crystal & symmetry & case & theory & remark & result \\
\hline
Cl/Si$_{0.5}$Ge$_{0.5}$(100)-(2×1) with two Cl per dimer, one on each atom & - & F atom (bonded to Si of the surface) of reacted XeF2 (split into Xe (with no bond to the surface), F (on Ge and Si) and F (on Si)), adsorbate coverage of 0.82 per nm² & r²SCAN ΔSCF on r²SCAN+rVV10 geometries & not checked against measurements; one random arrangement of the alloy; other products may be lower & F 1s BE shift (reference: F attached to Xe in XeF$_2$ vapor) -0.59 eV; F 1s BE shift, initial-state part (reference: F bonded to Xe in gas-phase XeF$_2$) 0.75 eV; F 1s BE shift due to final-state effects, referenced to F bound to Xe in XeF$_2$ vapor -1.34 eV \\
a shorted capacitor of polar (Pca21) ZrO2 (001) between N-ended WN(0001) electrodes & - & 8 cation planes thick, NiAs-type WN strained to fit the film, abrupt single-domain model, polarization counted from cubic fluorite & PBEsol with a finer k-mesh on r²SCAN+rVV10 geometries & the same calculation in r2SCAN+rVV10 missed its lab check; the electrode is strained by up to 6.8%; an electrode reconstructed; includes any change in the interface's bonding & electron barrier change ΔΦ$_n$ upon polarization switching (away from the electrode minus toward it) -1.96 eV \\
HfO2 & Pca21 & Ta on Hf's site next to Zr on Hf's site, charge -1, spin 1, about C1 symmetry, nucleus: O with 2 Hf at 2.08 to 2.09 Å and 1 Ta at 2.12 Å, 2.12 Å from the atom with the most spin & HSE06 & the electron may be partly the host's own & ¹⁷O principal hyperfine coupling constant (smallest in magnitude) 1.69 MHz; ¹⁷O A-tensor eigenvalue of intermediate magnitude 3.38 MHz; largest-magnitude principal value of the ¹⁷O hyperfine tensor 6.23 MHz; core correction A$_{1c}$ to the ¹⁷O Fermi-contact hyperfine coupling 0.42 MHz \\
Hf$_{0.5}$Zr$_{0.5}$O$_2$ in space group Pca2₁ (No. 29) & - & film orientation (101), biaxial strain -3%, one Hf$_{16}$Zr$_{16}$O$_{64}$ SQS, switching path: uniform, polar ↔ spacer layer swap & PBEsol & not checked against measurements; probably an upper bound & barrier height for polarization switching 21.6 meV per formula unit \\
iridium dioxide & P4$_2$/mnm & vacancy-mediated Zr diffusion, replacing iridium, with an iridium-site vacancy as its partner & PBEsol on r²SCAN geometries & not checked against measurements; a structure wasn't relaxed in its final electronic state & impurity–vacancy binding energy (positive if attractive) 0.27 eV \\
a-Y$_2$O$_3$/a-SiO$_2$ interface with a nearby oxygen vacancy & - & 5.6 Å from interface 1 in a-SiO$_2$, coordinated by 2 Si & TASK & one site in one model; shallow levels aren't counted; includes a wider rearrangement of the stack & stable defect charge at E$_F$ − E$_V$ = 0, with E$_V$ that of a-Y$_2$O$_3$ 2 e; stable charge state with the Fermi level at the conduction band minimum of a-Y$_2$O$_3$ 0.00 e \\
amorphous In-Ga-O with In:Ga = 2:1 & - & Ga atom (bonded to 4 O; 3.91 Å from the defect) at an O vacancy holding two H (charge +2; as one H on metal and a hydroxyl; the missing O was bonded to 1 In and 2 Ga; nearest metals Ga at 1.8 Å, Ga at 2.0 Å, In at 2.6 Å, In at 3.3 Å and In at 3.3 Å) & HSE06 on r²SCAN geometries & such values missed their lab check; a learned potential made the glass; includes a lasting rearrangement of the glass & C_Q(⁷¹Ga) 21.9 MHz \\
wurtzite AlN & P63mc & Mg on Al's site next to a vacancy of Al, charge 0, spin 1, about Cs symmetry, nucleus: Al with 4 N at 1.85 to 1.90 Å, 4.65 Å from the atom with the most spin, mean of 2 alike & r²SCAN on HSE06 geometries & the ground state is unsure; may be spin-contaminated; the isotropic part lacks core polarization & a$_{iso}$(²⁷Al) 15.2 MHz; ²⁷Al anisotropic hyperfine constant b (A∥ = a + 2b) -0.59 MHz \\
NF$_3$ on GaN(0001) with 75% of top Ga sites capped by OH and 25% by H$_2$O & - & coverage 0.95 per nm², reacted: split into NOF (with O from the surface, unbound) and 2 × F (on Ga), 2 F-N bonds opened & rev-vdW-DF2//r²SCAN+rVV10 & not checked against measurements; the slab has an unscreened polarization field; the surface is metastable, as it has a lower form; other products may be lower & adsorption energy with surface reaction, referenced to the gas-phase molecule (exothermic negative) -3.92 eV \\
the gas-phase protolysis SiH(N(CH3)2)3 + HI → SiI(N(CH3)2)3 + H2 & - & - & PW6B95-D3(BJ)//ωB97X-D3(BJ) & the same calculation in ωB97M-V missed its lab check on activation energies; a far lower saddle may exist & ΔH‡ (298 K, singlet path, vs. separated reactants) 95.4 kJ/mol \\
bare, unpassivated NiSi(010) (space group No. 62, Pnma setting, b shortest) & - & surface Ni atom (bonded to 5 Si, and to Sn of the adsorbate; level with the adsorbate-free surface's top heavy atom) beside intact adsorbed Sn(NMe2)4, adsorbate coverage of 0.44 per nm² & r²SCAN ΔSCF on r²SCAN+rVV10 geometries & its lab check passed, but had no case like this; the thin slab distorts; the surface is metastable, as it has a lower form; at best metastable, as a reacted form is lower & nickel 2p3/2 core-electron binding energy shift (ΔCEBE) from the same level in the substrate -0.85 eV; Ni 2p3/2 initial-state shift vs. the substrate line -0.77 eV; Ni 2p3/2 final-state shift vs. the substrate line -0.08 eV \\
a single Ge adatom on Mo(211) & - & - & RPBE & not checked against measurements & adsorption energy relative to the free atom (negative = bound) -4.895 eV \\
hydroxylated rutile SnO$_2$(110) with 4.7 terminal OH and 4.7 bridging OH per nm² & - & reaction O-H* + O-Sn(iPr)(NMe2)2* → (O)2Sn(iPr)(NMe2)* + HNMe2 (later ligand exchange; following O-H* + Sn(iPr)(NMe2)3 → O-Sn(iPr)(NMe2)2* + HNMe2; the grafted Sn is bonded to one O of the surface), 1.29 nm² surface cell & RPBE//r²SCAN+rVV10 & not checked against measurements; sensitive to the slab's thickness & reaction energy including product desorption -0.57 eV; ΔE(ads. products), pre-desorption reaction energy -0.54 eV; desorption energy of the gas-phase product -0.03 eV \\
rutile germanium oxide & - & Y-for-Ge substitution, charge 0, spin 1/2, about Cs symmetry, nucleus: Ge with 6 O at 1.79 to 1.93 Å, 1.93 Å from the atom with the most spin & DD-PBE0 on HSE06 geometries & the isotropic part lacks core polarization & isotropic ⁷³Ge hyperfine constant 7.11 MHz; b(⁷³Ge) (hyperfine tensor with A∥ = a + 2b) 0.22 MHz \\
amorphous oxide with a metal composition of In:Ga:Zn = 1:4:1 & - & O atom (bonded to 3 Ga; 3.12 Å from the defect) at an O vacancy holding two H (charge 0; as two H on metals; the missing O was bonded to 1 In, 1 Ga and 1 Zn; nearest metals Zn at 2.1 Å, Ga at 2.2 Å, In at 2.6 Å, Ga at 2.8 Å and Zn at 3.1 Å) & r2SCAN & such values missed their lab check; a learned potential made the glass; the sign means little, as η is near 1 & oxygen-17 quadrupolar coupling C_Q -2.96 MHz; electric field gradient asymmetry parameter 0.98 \\
a-Ga$_2$O$_3$ & - & O atom (bonded to 3 Ga; 3.19 Å from the defect) at an O vacancy (charge 0; the missing O was bonded to 3 Ga; nearest metals Ga at 2.1 Å, Ga at 2.1 Å, Ga at 2.3 Å, Ga at 3.0 Å and Ga at 3.2 Å) & r2SCAN & not checked against measurements; a learned potential made the glass; with the core hole its sign may differ & ΔE$_B$(O 1s, initial state) with respect to the pristine-film O average 0.61 eV; O 1s BE shift (initial state only, same atom, defective minus pristine) 0.12 eV \\